Calculated properties

HSE predicts that manganese replacing magnesium (Mn_Mg) in magnesium carbodiimide [R-3m] (1 out of 8) has a calculated largest energy gap near the Fermi level of 4.179 eV, a calculated highest occupied to lowest unoccupied eigenvalue gap of 4.179 eV, a total spin moment per cell of 5 Bohr magnetons and a largest local spin magnetic moment μ_spin of 4.423 Bohr magnetons. EV93 predicts that the (1 0 1) surface plane of Ta5RhPt4 [P4/mmm] (d_slab = 8.3 Å) has a calculated energy band gap of 0.00 eV.